- amorphous SiO2 with 4.1 OH per nm², surface O atom (bonded to H and Si, and to Ti of the adsorbate; 0.4 Å below the adsorbate-free surface's top heavy atom) beside intact adsorbed TiF4, coverage 0.69 per nm²: r²SCAN+rVV10 (remark: one small patch, and a learned potential made the glass; the surface is metastable, as it has a lower form) bond length O-H 0.97 Å, bond length O-Si 1.66 Å, bond length O-Ti (to the adsorbate) 2.21 Å